1. adsorbed SiCl3 on Si-terminated Mo3Si(110) carrying 11.8 pre-adsorbed O per nm², 1.35 nm² of surface per periodic cell: r²SCAN+rVV10//rev-vdW-DF2 (remark: the same calculation in rev-vdW-DF2 missed its lab check on clean surfaces; the surface itself rearranges; the layer has a lower arrangement that the search missed) formation energy (against HCl(g), SiH4(g) and H2(g)) -3.33 eV
2. CHCCHCHCCH2C on Ir(100): r²SCAN+rVV10//rev-vdW-DF2 (remark: the same calculation in rev-vdW-DF2 missed its lab check) formation energy (against CH4(g) and H2(g)) 5.56 eV
3. N on O's site near the interface of amorphous SiO2 on amorphous InGaZnO4, 0.3 Å into the amorphous SiO2 from interface 1, at a site bonded to 1 In + 1 Si + 1 Zn, Fermi level at the VBM of amorphous InGaZnO4, against N2 molecules and O2 molecules: hybrid DFT (HSE06) (remark: one site in one model; not checked against measurements) formation energy (charge 0) 4.89 eV
4. Rh(CH2CHCH2)(CO) adsorbed on Rh(100): rev-vdW-DF2 (remark: this method missed its lab check) formation energy (against Rh(s), CH4(g), H2O(g) and H2(g)) 3.07 eV
5. Mo(C6H6) adsorbed on Mo(321) precovered with 16.2 O per nm², 1.11 nm² cell: optB88-vdW//rev-vdW-DF2 (remark: the same calculation in rev-vdW-DF2 missed its lab check on clean surfaces; an adsorbed state may be short-lived) formation energy (against Mo(s), CH4(g) and H2(g)) 4.73 eV
6. Zr(CH3O)(MeCp)(CH3) adsorbed on Al-terminated D023-ZrAl3(110): optB88-vdW//rev-vdW-DF2 (remark: the same calculation in rev-vdW-DF2 missed its lab check) formation energy (against Zr(s), CH4(g), H2O(g) and H2(g)) 3.66 eV
7. interstitial O near the interface of orthorhombic HfO2(100) on amorphous SiO2, 0.1 Å into the orthorhombic HfO2 from interface 1, bonded to 1 Hf + 1 O at charge +1, bonded to 1 Hf + 1 Si at charge -2, Fermi level at the VBM of orthorhombic HfO2, against O2 molecules: DFT (r2SCAN) (remark: one site in one model; not checked against measurements) formation energy (charge +1) -0.13 eV, formation energy (charge 0) 0.87 eV, formation energy (charge -1) 2.59 eV, formation energy (charge -2) 3.40 eV
8. substitutional In on an Al site near the amorphous Al2O3/amorphous InGaZn4O7 interface, 0.3 Å into the amorphous Al2O3 from interface 2, at a site bonded to 4 O, Fermi level at the VBM of amorphous InGaZn4O7, against tetragonal In and fcc Al: HISS (remark: one site in one model; a hybrid's energy for a metal is a doubtful reference; not checked against measurements) formation energy (charge 0) 4.75 eV
9. SiH3SiHSiH3 adsorbed on Si-terminated PtSi(011) (axes b < a < c) precovered with 6.3 Cl per nm², 1.58 nm² of surface per periodic cell: RPBE//rev-vdW-DF2 (remark: the same calculation in rev-vdW-DF2 missed its lab check on clean surfaces) formation energy (against SiH4(g) and H2(g)) 1.62 eV, change in adsorption energy from the clean surface (positive if weaker) 1.98 eV
10. interstitial Ga near the a-HfO2/a-In3GaZn2O8 interface, 2.6 Å into the amorphous In3GaZn2O8 from interface 2, bonded to 4 O at charge +3, Fermi level at the VBM of amorphous In3GaZn2O8, against α-Ga: DFT (r2SCAN) (remark: one site in one model; includes a wider rearrangement of the stack; not checked against measurements) formation energy (charge +3) -5.15 eV
11. Al(CH3)2 adsorbed on Al-terminated γ-TiAl(110) precovered with 4.4 N(CH3)2 per nm², 1.37 nm² of surface per periodic cell: rev-vdW-DF2 (remark: this method missed its lab check on clean surfaces; the layer rearranges into a higher form than its reference, and a lower one may exist) formation energy (against Al(s), CH4(g) and H2(g)) 0.87 eV
12. H adatom on CsCl-type RuSi(110) with a mixed Ru/Si termination and a preadsorbed N coverage of 6.2 nm⁻², 0.97 nm² of surface per periodic cell: r²SCAN+rVV10//rev-vdW-DF2 (remark: the same calculation in rev-vdW-DF2 missed its lab check on clean surfaces; the surface itself rearranges) formation energy (against H2(g)) -0.23 eV, change in adsorption energy from the clean surface (positive if weaker) 0.05 eV
13. interstitial H near the Si(001)/Al2O3 interface, 6.3 Å into the amorphous Al2O3 from interface 1, the upper (001) face of Si against Al2O3, bonded to 1 O at charge +1, bonded to 2 Al at charge -1, Fermi level at the VBM of Si, against H2 molecules: hybrid DFT (HSE06) (remark: one site in one model; includes a wider rearrangement of the stack; not converged with the cell's size; not checked against measurements) formation energy (charge +1) -0.77 eV
14. V_As near the Al2O3/As-terminated GaAs(001) interface, 6.5 Å into the GaAs from interface 1, the upper As-terminated (001) face of GaAs against Al2O3, at a site bonded to 4 Ga, Fermi level at the VBM of GaAs, against grey As: hybrid DFT (HSE06) (remark: one site in one model; not converged with the cell's size; not checked against measurements) formation energy (charge -1) 4.28 eV
15. adsorbed CH2CHCC on Al/Ru-terminated RuAl(110): RPBE//rev-vdW-DF2 (remark: the same calculation in rev-vdW-DF2 missed its lab check) formation energy (against CH4(g) and H2(g)) 5.58 eV
16. V_O near the a-SiO2/β-Ga2O3(010) interface, 0.4 Å into the amorphous SiO2 from interface 1, at a site bonded to 2 Ga + 1 Si, Fermi level at the VBM of β-Ga2O3, against O2 molecules: hybrid DFT (HSE06) (remark: one site in one model; not checked against measurements) formation energy (charge 0) 4.48 eV